DFT results

Formula  Symmetry  System  Method  Theoretical E_gap [eV]
monoclinic CO2  P21/c, No. 14  -  DD-PBE0  9.86
tetragonal Y3Sc2Ga2N7  I4/mmm, No. 139  on the lattice of Y3Sc2In2N7  HSE  1.09